Computed values

Task: estimate the DFT-HSE06 result for a N_C-Al_C pair in C in Fd3̄m (charge +1, spin 1/2, about Cs symmetry, nucleus: Al with 1 N at 1.76 Å and 3 C at 1.76 to 1.80 Å, part of the defect, 1.79 Å from the atom with the most spin) (remark: probably depends on the cell's size; the isotropic part lacks core polarization).
Answer: aluminum-27 A-tensor principal value closest to zero 0.09 MHz, intermediate-magnitude principal component of A(²⁷Al) -64.1 MHz and largest-magnitude principal value of the ²⁷Al hyperfine tensor -66.2 MHz

Q: What does RPBE on r2SCAN geometries give for Sb_N in NbN in P6̄m2 (Δμi ≤ 0 and vacancy E_f ≥ 0 as the only bounds on the rich limits, no limits from other compounds) (remark: not checked against measurements)?
A: The solution energy of Sb under Nb-rich conditions, relative to bulk Sb is 7.32 eV and the solution energy of Sb under N-rich conditions, relative to bulk Sb is 9.23 eV.